compound  symmetry  system  functional  Zr-N bond length (most elongated bond of this type) under a shear strain of 0% [Å]  Zr-N bond length (most elongated bond of this type) under a shear strain of 1.4% [Å]  Zr-N bond length (most elongated bond of this type) under a shear strain of 3.5% [Å]  Zr-N bond length (most elongated bond of this type) under a shear strain of 7% [Å]  Zr-N bond length (most elongated bond of this type) under a shear strain of 10.5% [Å]  Zr-N bond length (most elongated bond of this type) under a shear strain of 14% [Å]
ZrN  Fm-3m  in shear on (111) along [1-10], other stresses relaxed  DFT-r2SCAN  2.293  2.304  2.321  2.351  2.384  2.420